DFT results

When trigonal Ru₂Pt (#164) is calculated with r²SCAN, the average QTAIM atomic volume of Ru is 13.4 Å³ and the average QTAIM atomic volume of Pt is 15.7 Å³.
When cubic LuCu₆O₈I (#225) is calculated with r²SCAN, the average QTAIM atomic volume of Lu is 10.9 Å³, the average QTAIM atomic volume of Cu is 10.0 Å³, the average QTAIM atomic volume of I is 35.1 Å³ and the average QTAIM atomic volume of O is 11.1 Å³.
We ran r²SCAN on Ag3TeS (P-1) and found that its average QTAIM atomic volume of Ag is 19.5 Å³, its average QTAIM atomic volume of Te is 31.9 Å³ and its average QTAIM atomic volume of S is 24.5 Å³.
When Ba2RuCuN (P4/mmm) is calculated with r2SCAN+rVV10, the average QTAIM atomic volume of Ba is 26.6 Å³, the average QTAIM atomic volume of Ru is 26.2 Å³, the average QTAIM atomic volume of Cu is 29.4 Å³ and the average QTAIM atomic volume of N is 12.8 Å³.
We ran r2SCAN+rVV10 on triclinic BaGa₂GeSe₆ (BGGSe) (#1) and found that its average QTAIM atomic volume of Ba is 29.6 Å³, its average QTAIM atomic volume of Ga is 14.2 Å³, its average QTAIM atomic volume of Ge is 15.3 Å³ and its average QTAIM atomic volume of Se is 32.0 Å³.
When rhombohedral LaHf₂Fe₉ (#166) is calculated with r²SCAN, the average QTAIM atomic volume of La is 19.5 Å³, the average QTAIM atomic volume of Hf is 14.8 Å³ and the average QTAIM atomic volume of Fe is 14.4 Å³.
We ran r2SCAN+U on Ni5SnO4(BO3)2 (Pnma) and found that its average QTAIM atomic volume of Ni is 8.8 Å³, its average QTAIM atomic volume of Sn is 9.7 Å³, its average QTAIM atomic volume of B is 1.6 Å³ and its average QTAIM atomic volume of O is 11.8 Å³.
When Cu3SeS (Ama2) is calculated with r²SCAN, the average QTAIM atomic volume of Cu is 15.8 Å³, the average QTAIM atomic volume of Se is 26.3 Å³ and the average QTAIM atomic volume of S is 24.0 Å³.
When orthorhombic RbLa₂AgS₄ (#63) is calculated with r2SCAN+rVV10, the average QTAIM atomic volume of Rb is 27.2 Å³, the average QTAIM atomic volume of Ag is 20.4 Å³, the average QTAIM atomic volume of La is 21.3 Å³ and the average QTAIM atomic volume of S is 31.9 Å³.
When monoclinic Ti₃Co₂Pd₂As₄ (#6) is calculated with r²SCAN, the average QTAIM atomic volume of Ti is 10.3 Å³, the average QTAIM atomic volume of Co is 12.2 Å³, the average QTAIM atomic volume of Pd is 17.9 Å³ and the average QTAIM atomic volume of As is 19.8 Å³.
When Y4PdAl (C2/c) is calculated with r²SCAN, the average QTAIM atomic volume of Y is 22.7 Å³, the average QTAIM atomic volume of Pd is 31.7 Å³ and the average QTAIM atomic volume of Al is 42.3 Å³.
We ran r²SCAN on trigonal Sc₄C (#164) and found that its average QTAIM atomic volume of Sc is 21.0 Å³ and its average QTAIM atomic volume of C is 18.2 Å³.